{"compound": "3C-CSi", "system": "Va_Si–C_Si center, 3C polytype, charge -1, spin 3/2, about Cs symmetry, nucleus: Si with 4 C at 1.83 to 1.94 Å, 3.51 Å from the atom with the most spin, mean of 2 alike", "method": "PBEsol on HSE06 geometries", "net spin on the atom (in its Voronoi cell) [electrons]": 0.012}
{"compound": "monoclinic HfO2", "space_group": "P21/c", "system": "Nb on Hf's site next to Sn on Hf's site, charge -2, spin 1/2, about C1 symmetry, nucleus: Nb with 7 O at 1.95 to 2.28 Å, part of the defect and with the most spin", "method": "DD-PBE0 on HSE06 geometries", "net spin on the atom (in its Voronoi cell) [electrons]": 0.760}
{"compound": "diamond cubic Si", "system": "Se_Si–Ga_Si center, charge 0, spin 1/2, about C3v symmetry, nucleus: Si with 4 Si at 2.36 Å, 5.83 Å from the atom with the most spin, mean of 6 alike", "method": "DD-PBE0 on HSE06 geometries", "remark": "probably depends on the cell's size", "net spin on the atom (in its Voronoi cell) [electrons]": 0.008}